DFT results

r2SCAN meta-GGA predicts that PbY6O12 (space group P-1) has an electron effective mass of 1.90 m₀.